We ran HISS on O-vacancy defect near the interface of an amorphous Al2O3 film on amorphous In3GaZn2O8 (distance to interface 2 = 3.2 Å, in a-Al2O3, Al coordination number 3, E_F − E_VBM(a-In3GaZn2O8) = 0, μ from the O2 molecule) (remark: one site in one model; a nearby site is lower; a lower state of another sort isn't counted; not converged with the cell's size; a lower structure may be missing; not checked against measurements) and found that its defect formation energy E_f for q = +2 is -1.31 eV.

When the oxygen adatom on the (0001) face of ruthenium with a pre-existing C5H5 adlayer of 1.9 rings per nm² (lateral cell area: 1.59 nm²) is calculated with RPBE//rev-vdW-DF2 (remark: the same calculation in rev-vdW-DF2 missed its lab check on clean surfaces), the reaction energy of formation from gaseous H2O and gaseous H2 is -0.06 eV.

We ran RPBE//rev-vdW-DF2 on CHCC adsorbed on Al3Sc(111) exposing both Al and Sc atoms (remark: the same calculation in rev-vdW-DF2 missed its lab check) and found that its reaction energy of formation from gaseous CH4 and gaseous H2 is 5.11 eV.

When SiH2Br on the Si-terminated C49-TiSi2(021) surface (a < c < b) is calculated with optB88-vdW//rev-vdW-DF2 (remark: the same calculation in rev-vdW-DF2 missed its lab check), the ΔE_f (vs. SiH4(g), HBr(g), H2(g)) is -1.76 eV.

We ran r2SCAN+rVV10//rev-vdW-DF2 on SiH2Cl adsorbed on Co/Si-terminated CoSi2(110) (remark: the same calculation in rev-vdW-DF2 missed its lab check) and found that its ΔE_f (vs. SiH4(g), HCl(g), H2(g)) is -2.12 eV.

We ran HSE06 on O-vacancy defect near the interface of an amorphous Al2O3 film on amorphous InGa3Zn2O8 (d = 5.0 Å from interface 1 into a-InGa3Zn2O8, first shell 2 Ga / 2 Zn, E_F = E_V (a-InGa3Zn2O8), μ ref. O2 molecule) (remark: one site in one model; includes a wider rearrangement of the stack; not converged with the cell's size; a lower structure may be missing; not checked against measurements) and found that its defect formation energy E_f for q = +2 is -1.80 eV.

When Mo(C2H4)Cl4 on Mo(110) is calculated with rev-vdW-DF2 (remark: this method missed its lab check; some starts fell apart, so it may be short-lived), the ΔE_form (ref. Mo(s), CH4(g), HCl(g), H2(g)) is -4.59 eV.

We ran RPBE//rev-vdW-DF2 on CNH on the Mo/Si-terminated (110) surface of tetragonal MoSi2 (remark: the same calculation in rev-vdW-DF2 missed its lab check) and found that its ΔE_f (vs. CH4(g), NH3(g), H2(g)) is 2.27 eV.

When CH2CHCH adsorbed on the Si-terminated Mo5Si3(110) surface is calculated with optB88-vdW//rev-vdW-DF2 (remark: the same calculation in rev-vdW-DF2 missed its lab check), the reaction energy of formation from gaseous CH4 and gaseous H2 is 2.54 eV.

When RuH2(PF3) adsorbed on the Al-terminated RuAl(100) surface is calculated with optB88-vdW//rev-vdW-DF2 (remark: the same calculation in rev-vdW-DF2 missed its lab check), the ΔE_form (ref. Ru(s), HF(g), PH3(g), H2(g)) is -3.63 eV.

When CH3CHCHCH2 on Ir(211) is calculated with RPBE//rev-vdW-DF2 (remark: the same calculation in rev-vdW-DF2 missed its lab check), the reaction energy of formation from gaseous CH4 and gaseous H2 is 2.66 eV.

When a-In-Zn-O (In:Zn = 1:3) containing an F_i defect (fluoride when the charge is -1, F bridging Zn, In and In at 2.00, 2.36 and 2.47 Å respectively, Fermi level at the CB minimum, chemical potential set by ½F2) is calculated with r2SCAN (remark: a learned potential made the glass; not checked against measurements; one site in one model), the E^f (q = -1) is -2.85 eV.

When interstitial H near the interface of nitrided SiO2 on the polar faces of 4H-SiC (1.2 Å into the amorphous SiO2 from interface 2, the C face, (000-1), of 4H-SiC against nitrided SiO2, bonded to 1 N at charge +1, bonded to 1 C at charge -1, Fermi level at the VBM of 4H-SiC, against H2 molecules) is calculated with HSE06 (remark: one site in one model; probably a metastable form; the H stays a proton, with its electrons on the stack's own atoms; not checked against measurements), the defect formation energy E_f for q = 0 is 0.76 eV.

When an interstitial H2O (molecular or as 2 OH) in low-density amorphous InGaZnO4 (ρ = 5.24 g/cm³) (at a site beside a void where it rests at charge 0 as two hydroxyls, with O bonded to Zn at 2.04 Å, In at 2.21 Å, Zn at 2.27 Å, and O bonded to Zn at 1.98 Å, In at 2.15 Å, Fermi level at the conduction band minimum, against water vapour) is calculated with HISS (remark: a learned potential made the glass; not checked against measurements, and a related check on crystals missed; without dispersion; one site in one model), the E^f (q = 0) is -1.36 eV.

When CH adsorbed on Rh(111) precovered with 6.0 I per nm² (1.01 nm² cell) is calculated with optB88-vdW//rev-vdW-DF2 (remark: the same calculation in rev-vdW-DF2 missed its lab check on clean surfaces), the reaction energy of formation from gaseous CH4 and gaseous H2 is 1.15 eV and the weakening of adsorption relative to the clean surface (positive if weaker) is 0.50 eV.

When a-In-Zn-O (In:Zn = 2:1) containing an O_i defect (site hosting a peroxo group at defect charge 0, one O neighboring Zn at 2.08 Å and In at 2.18 and 2.44 Å, its partner In at 2.26 and 2.27 Å, Fermi level at the bottom of the conduction band, with respect to 1/2 O2) is calculated with DD-PBE0 (remark: a learned potential made the glass; not checked against measurements, and a related check on crystals missed; one site in one model; includes a lasting rearrangement of the glass), the E^f (q = -2) is -0.98 eV.